amorphous InGaZnO4 (cooled at 270 K/ps), O atom (of a hydroxyl; neighbours Zn at 2.08 Å (which has 4 O), In at 2.22 Å (6 O), In at 2.25 Å (6 O); H at 0.971 Å; 0.97 Å from the defect) at interstitial H (charge +1; as a hydroxyl; nearest metals In at 2.7 Å, Zn at 2.8 Å, In at 2.8 Å, In at 3.1 Å and In at 3.1 Å) by LAK with a full core hole on r2SCAN geometries (remark: such values missed their lab check; a learned potential made the glass; includes a lasting rearrangement of the glass) -> change in oxygen K-edge X-ray absorption onset energy from that of the same atom without the defect 2.31 eV, defect-induced shift of the same atom's O K-edge absorption centroid 1.23 eV
(101)-oriented alpha-cristobalite SiO2 with 4.9 Q3 Si-OH surface sites per nm², band of the O-H stretch of OH bonded to Si (2 modes per cell) at the reacting site before the step Mo(CO)6 → Mo(CO)5* + CO, 1.6 nm² cell by r2SCAN+rVV10 -> bond length averaged over the stretching bonds 0.964 Å, interatomic force constant along the bond axis, from the Cartesian Hessian 48.9 eV/Å²
gaseous tetramethylethylenediamine (tmeda), C atom (bonded to 2 H, N and C; one of 2 alike), isolated molecule by r2SCAN+rVV10 -> length of the shortest carbon–hydrogen bond 1.09 Å, longest C–H bond 1.11 Å, interatomic distance between bonded C and N atoms 1.46 Å, bond distance R(C–C) 1.52 Å
reaction RhCp(CO)2(g) + SiHCl3(g) + 3/2 H2(g) → RhSi(s) + CpH(g) + 2 CO(g) + 3 HCl(g) by optB88-vdW//rev-vdW-DF2 (remark: this method missed its lab check, putting depositions too far uphill) -> reaction energy (electronic) 2.14 eV, free energy of reaction, ΔGr, at 200 °C and a partial pressure of 1 bar for each gas 0.38 eV, free energy of reaction, ΔGr, at 300 °C and a partial pressure of 1 bar for each gas 0.03 eV, free energy of reaction, ΔGr, at 400 °C and a partial pressure of 1 bar for each gas -0.31 eV